Simulation summary

## Y3TiGa12 (P4/mmm), neutral Ga vacancy (site 3 of 5), 32-atom cell, from the pure elements
r2SCAN+D3(BJ) results
E_form: 0.8 eV

## KNaPdS2 (Cmc21), (010) surface, t_film = 11.0 Å
HISS results
ionization potential: 4.6 eV

## Ca2RuH6 (Fm-3m), Li_Ca, 1 out of 8
hybrid DFT (HSE06) results
remark: doubtful: the run may have ended in a false, metastable or unconverged electronic or spin state
calculated max. energy gap near E_F: 2.462 eV
calculated E_LUMO − E_HOMO: 0.725 eV

## PtSbSe (P3m1), (11-20) surface, 15.5 Å film
BEEF-vdW results
WF: 5.1 eV